Ba$_{3}$Sr$_{3}$AgZn$_{2}$ in #157, neutral Sr antisite on the Ba site (SrBa), periodic cell with 27 atoms; r²SCAN; mean density of states in a window of roughly ±0.4 eV centred on E$_{F}$ 1.142 states/eV per atom
Y$_{3}$Ni$_{2}$Zn in #123, neutral interstitial H atom (H$_\text{i}$), periodic cell with 24 atoms; r²SCAN; mean density of states in a window of roughly ±0.4 eV centred on E$_{F}$ 0.612 states/eV per atom
Zr$_{4}$Co$_{7}$Ge$_{3}$Si$_{3}$ in #160, neutral Zr monovacancy (VZr) (13-fold site), periodic cell with 34 atoms; LDA (remark: doubtful: the average over energy may be far from the value at the Fermi level itself, and can even change the other way); mean density of states in a window of roughly ±0.4 eV centred on E$_{F}$ 0.571 states/eV per atom
TaCuAl$_{6}$ in #123; r²SCAN; mean density of states in a window of roughly ±0.4 eV centred on E$_{F}$ 0.486 states/eV per atom
RuRh$_{2}$Pt$_{6}$ in #12; r²SCAN+D3(BJ)-ATM+SOC; mean density of states in a window of roughly ±0.4 eV centred on E$_{F}$ 1.374 states/eV per atom
Ti2C in Pnma; r²SCAN; mean density of states in a window of roughly ±0.4 eV centred on E$_{F}$ 0.640 states/eV per atom
Ti$_{3}$PtSi$_{4}$ in #6, neutral Ti monovacancy (VTi) (site 1 of 3), periodic cell with 32 atoms; HSE06; mean density of states in a window of roughly ±0.4 eV centred on E$_{F}$ 0.388 states/eV per atom
CaCoPdGe$_{2}$ in #119, neutral Pd antisite on the Co site (PdCo), periodic cell with 25 atoms; optPBE-vdW; mean density of states in a window of roughly ±0.4 eV centred on E$_{F}$ 0.614 states/eV per atom; near-E$_{F}$ spin polarization -4.06 %; cell spin magnetic moment 3.342 μB; highest spin moment of any atom 0.736 μB
Ge$_{2}$BiInTe$_{5}$ in #156; HSEsol; mean density of states in a window of roughly ±0.4 eV centred on E$_{F}$ 0.247 states/eV per atom
NbV3Mo2Si2 in Pmm2; optB88-vdW; mean density of states in a window of roughly ±0.4 eV centred on E$_{F}$ 0.811 states/eV per atom
Ba$_{2}$AgAuSb$_{2}$ in #187, Sn substituting for Sb (SnSb) (next to 3 Ag), 1 in every 8 substituted; PBEsol; mean density of states in a window of roughly ±0.4 eV centred on E$_{F}$ 0.260 states/eV per atom
PtAuGa2 in P-3m1; PBEsol; mean density of states in a window of roughly ±0.4 eV centred on E$_{F}$ 0.350 states/eV per atom
Hf2Pt3Se5Te5 in P1; mTASK; mean density of states in a window of roughly ±0.4 eV centred on E$_{F}$ 0.238 states/eV per atom
RhCo$_{4}$ in #187, Ru substituting for Rh (RuRh), 25% Ru substitution; HSE06 (remark: doubtful: the cell isn't fully relaxed); mean density of states in a window of roughly ±0.4 eV centred on E$_{F}$ 0.347 states/eV per atom; near-E$_{F}$ spin polarization -25.10 %; cell spin magnetic moment 36.11 μB; highest spin moment of any atom 2.300 μB
CaCu$_{2}$Al in #194, neutral Ca antisite on the Al site (CaAl), periodic cell with 32 atoms; HSE06; mean density of states in a window of roughly ±0.4 eV centred on E$_{F}$ 0.396 states/eV per atom
WPO$_{4}$F in #15, neutral F monovacancy (VF), periodic cell with 28 atoms; r²SCAN; mean density of states in a window of roughly ±0.4 eV centred on E$_{F}$ 0.476 states/eV per atom
Ca2Pd3Sb in P63/mmc, Sn substituting for Sb, 1 in 6; HSE12s; mean density of states in a window of roughly ±0.4 eV centred on E$_{F}$ 0.416 states/eV per atom
TaS$_{2}$ in #166; mBEEF; mean density of states in a window of roughly ±0.4 eV centred on E$_{F}$ 0.451 states/eV per atom
ScCu$_{9}$Al$_{2}$ in #12, neutral Cu monovacancy (VCu) (7-fold site), periodic cell with 36 atoms; r²SCAN (remark: doubtful: a label or description may not fit the structure that was computed); mean density of states in a window of roughly ±0.4 eV centred on E$_{F}$ 0.422 states/eV per atom
Ir2ZnAl in P4/mmm; LDA; mean density of states in a window of roughly ±0.4 eV centred on E$_{F}$ 0.339 states/eV per atom
L12 MnNi$_{3}$ in #221, Co substituting for Ni (CoNi), 1 in every 24 substituted; r²SCAN; mean density of states in a window of roughly ±0.4 eV centred on E$_{F}$ 0.693 states/eV per atom; near-E$_{F}$ spin polarization -19.58 %; cell spin magnetic moment 44.02 μB; highest spin moment of any atom 3.559 μB
Sr$_{2}$ZnGa$_{3}$Al$_{4}$ in #115, Au substituting for Ga (AuGa) (4-fold site), 1 in every 12 substituted; r²SCAN; mean density of states in a window of roughly ±0.4 eV centred on E$_{F}$ 0.246 states/eV per atom
Zr4SiC2 in P21/m; r²SCAN; mean density of states in a window of roughly ±0.4 eV centred on E$_{F}$ 0.455 states/eV per atom
ordered Hf$_{0.5}$Zr$_{0.5}$Si in #38, Ge substituting for Si (GeSi) (next to 4 Hf, 2 Si and 3 Zr), 1 in every 12 substituted; r²SCAN; mean density of states in a window of roughly ±0.4 eV centred on E$_{F}$ 0.303 states/eV per atom
ZrPt$_{2}$Si$_{2}$ in #69; r²SCAN (remark: doubtful: the cells may differ in a second way, such as a distortion that only some of them made, so their differences needn't come from the stated change); mean density of states in a window of roughly ±0.4 eV centred on E$_{F}$ 0.493 states/eV per atom
InGa$_{2}$AlAs$_{4}$ in #12; PBEsol (remark: doubtful); mean density of states in a window of roughly ±0.4 eV centred on E$_{F}$ 0.386 states/eV per atom
CuGe$_{3}$As$_{4}$ in #31, Ga substituting for As (GaAs) (site 1 of 3), 1 in every 16 substituted; PBEsol; mean density of states in a window of roughly ±0.4 eV centred on E$_{F}$ 0.296 states/eV per atom
Mg3Y3PdCuGa in P-6, Cd substituting for Cu, 16.7% Cd; r²SCAN-L; mean density of states in a window of roughly ±0.4 eV centred on E$_{F}$ 0.709 states/eV per atom
Ir$_{2}$CuO$_{6}$ in #136; r²SCAN; mean density of states in a window of roughly ±0.4 eV centred on E$_{F}$ 0.662 states/eV per atom
Au2AgTe4 in C2/c; HISS; mean density of states in a window of roughly ±0.4 eV centred on E$_{F}$ 0.338 states/eV per atom
Si$_{4}$C in #12, neutral C monovacancy (VC), periodic cell with 30 atoms; r²SCAN; mean density of states in a window of roughly ±0.4 eV centred on E$_{F}$ 0.148 states/eV per atom
Mo$_{3}$VS$_{3}$Se$_{5}$ in #156, Sb substituting for Se (Sb$_\text{Se}$) (site 4 of 5), 1 in every 15 substituted; HSE06+D3(BJ); mean density of states in a window of roughly ±0.4 eV centred on E$_{F}$ 0.156 states/eV per atom; highest spin moment of any atom 1.189 μB